{"formula": "(110)-oriented antifluorite Rb₂Se surface", "sg": "Fm-3m, cubic", "case": "outermost layer Rb₂Se, subsurface Rb₂Se", "xc": "r2SCAN+rVV10", "filled surface-state position with respect to the VB maximum [eV]": 0.22, "direction-averaged surface stress (tensile positive) [N/m]": 0.1}
{"formula": "(010)-oriented SrCaMn₂O₆ surface", "sg": "Pmc2₁, orthorhombic", "case": "outermost layer 2 O, subsurface O", "xc": "r2SCAN+U", "filled surface-state position with respect to the VB maximum [eV]": 0.24, "direction-averaged surface stress (tensile positive) [N/m]": 0.2}
{"formula": "(010)-oriented NaCaAsO₄ surface", "sg": "Pnma, orthorhombic", "case": "outermost layer a half layer of Na, subsurface O", "xc": "r2SCAN meta-GGA", "filled surface-state position with respect to the VB maximum [eV]": 0.61, "direction-averaged surface stress (tensile positive) [N/m]": 0.2}
{"formula": "Sr2GaNbO6", "sg": "I4/m", "case": "(100) surface, ending in half a plane of O over half a plane of O and Sr2GaNbO2", "xc": "r2SCAN meta-GGA", "filled surface-state position with respect to the VB maximum [eV]": 0.49, "direction-averaged surface stress (tensile positive) [N/m]": 0.3}